{"compound": "NbCo3NiAg", "space_group": "R3m", "method": "r2SCAN", "near-Fermi-level density of states (DOS, window half-width ≈ 0.4 eV) [states/eV per atom]": 0.807, "spin polarization ratio near the Fermi energy [%]": -36.36, "largest local spin magnetic moment μ_spin [Bohr magnetons]": 1.659}
{"compound": "Sc4BiAs2", "space_group": "P21/m", "system": "Pb substituting for Bi, 1 in 4", "method": "HSE03", "near-Fermi-level density of states (DOS, window half-width ≈ 0.4 eV) [states/eV per atom]": 0.482}
{"compound": "TaAl2", "space_group": "Pnma", "system": "Ti_Ta, 1 in 8", "method": "HSE06", "near-Fermi-level density of states (DOS, window half-width ≈ 0.4 eV) [states/eV per atom]": 0.308}
{"compound": "Ti3Pt", "space_group": "Pm-3n", "system": "Al substituting for Ti, 1 in 24", "method": "r2SCAN", "near-Fermi-level density of states (DOS, window half-width ≈ 0.4 eV) [states/eV per atom]": 1.100}
{"compound": "LaZnAsN", "space_group": "P6_3mc", "method": "PBEsol", "near-Fermi-level density of states (DOS, window half-width ≈ 0.4 eV) [states/eV per atom]": 0.789}
{"compound": "ditantalum silicide (Ta2Si)", "space_group": "I4/mcm", "system": "Ni_Ta, 1 in 16", "method": "AM05", "near-Fermi-level density of states (DOS, window half-width ≈ 0.4 eV) [states/eV per atom]": 0.580}
{"compound": "Zr4RhCu3", "space_group": "R-3m", "system": "Au substituting for Rh, 1 in 4", "method": "r2SCAN", "near-Fermi-level density of states (DOS, window half-width ≈ 0.4 eV) [states/eV per atom]": 0.888}
{"compound": "TiFe4In", "space_group": "F-43m", "method": "r2SCAN", "remark": "doubtful", "near-Fermi-level density of states (DOS, window half-width ≈ 0.4 eV) [states/eV per atom]": 0.762, "spin polarization ratio near the Fermi energy [%]": -32.27, "largest local spin magnetic moment μ_spin [Bohr magnetons]": 2.431}
{"compound": "Mo2Ge3", "space_group": "C2/m", "system": "neutral Mo_i, 30-atom cell", "method": "HSE06", "near-Fermi-level density of states (DOS, window half-width ≈ 0.4 eV) [states/eV per atom]": 0.344}
{"compound": "V3Co", "space_group": "Pm-3n", "method": "BEEF-vdW", "remark": "doubtful: the average over energy may be far from the value at the Fermi level itself, and can even change the other way", "near-Fermi-level density of states (DOS, window half-width ≈ 0.4 eV) [states/eV per atom]": 1.120}
{"compound": "Zr8C4N3O", "space_group": "R-3m", "method": "AM05", "near-Fermi-level density of states (DOS, window half-width ≈ 0.4 eV) [states/eV per atom]": 0.269}
{"compound": "α-Ti3C2Si", "system": "Li_Ti (6-fold site), 16.7% Li", "method": "HSE06", "near-Fermi-level density of states (DOS, window half-width ≈ 0.4 eV) [states/eV per atom]": 0.244}
{"compound": "RhSn2", "space_group": "Fm-3m", "system": "Al substituting for Sn, 1 in 16", "method": "OFR2", "near-Fermi-level density of states (DOS, window half-width ≈ 0.4 eV) [states/eV per atom]": 0.422}
{"compound": "HfZrMoN3", "space_group": "P-6m2", "system": "Ti_Zr (site 1 of 2), 1 in 8", "method": "PBEsol", "near-Fermi-level density of states (DOS, window half-width ≈ 0.4 eV) [states/eV per atom]": 0.533}
{"compound": "V5Co", "space_group": "Cmmm", "system": "neutral V vacancy (next to 4 Co and 4 V), 36-atom cell", "method": "r2SCAN+rVV10", "near-Fermi-level density of states (DOS, window half-width ≈ 0.4 eV) [states/eV per atom]": 1.099}
{"compound": "Hf5C4N", "space_group": "C2/m", "method": "PBEsol", "near-Fermi-level density of states (DOS, window half-width ≈ 0.4 eV) [states/eV per atom]": 0.166}
{"compound": "Ti10ZnSb5", "space_group": "C2", "system": "neutral Sb vacancy (next to 10 Ti), 32-atom cell", "method": "r2SCAN+SOC", "remark": "doubtful: the average over energy may be far from the value at the Fermi level itself, and can even change the other way", "near-Fermi-level density of states (DOS, window half-width ≈ 0.4 eV) [states/eV per atom]": 0.902}
{"compound": "SrPdIn2Ga2", "space_group": "Cmc2_1", "method": "r2SCAN+SOC", "near-Fermi-level density of states (DOS, window half-width ≈ 0.4 eV) [states/eV per atom]": 0.365, "formation energy referenced to the Cmcm phases of SrPdIn4 and SrPdGa4 [meV/atom]": 36.22}
{"compound": "NbRu2Al", "space_group": "Fm-3m", "system": "Si substituting for Al, 1 in 8", "method": "HSE12s", "near-Fermi-level density of states (DOS, window half-width ≈ 0.4 eV) [states/eV per atom]": 0.156}
{"compound": "Sc3Ir2CoSn3", "space_group": "P-62m", "system": "neutral V_Sn, 27-atom cell", "method": "HSE12s", "near-Fermi-level density of states (DOS, window half-width ≈ 0.4 eV) [states/eV per atom]": 0.287, "spin polarization ratio near the Fermi energy [%]": 8.08, "total spin moment m_s of the cell [Bohr magnetons]": 4.663, "largest local spin magnetic moment μ_spin [Bohr magnetons]": 1.956}
{"compound": "MgHfZr6", "space_group": "P4/mmm", "system": "Ti substituting for Zr (next to 4 Hf and 8 Zr), 1 in 24", "method": "PBEsol", "near-Fermi-level density of states (DOS, window half-width ≈ 0.4 eV) [states/eV per atom]": 1.191}
{"compound": "Ta3WTi2C6", "space_group": "P-1", "system": "neutral Ti vacancy, 24-atom cell", "method": "HSE03+SOC", "near-Fermi-level density of states (DOS, window half-width ≈ 0.4 eV) [states/eV per atom]": 0.234}
{"compound": "Rh5PdSe8", "space_group": "I-4m2", "system": "neutral V_Rh (4-fold site), 28-atom cell", "method": "HSE06", "near-Fermi-level density of states (DOS, window half-width ≈ 0.4 eV) [states/eV per atom]": 0.409}
{"compound": "PdSnF6", "space_group": "P-31c", "system": "Bi_Pd, 25% Bi", "method": "optPBE-vdW", "remark": "doubtful: the average over energy may be far from the value at the Fermi level itself, and can even change the other way", "near-Fermi-level density of states (DOS, window half-width ≈ 0.4 eV) [states/eV per atom]": 0.482}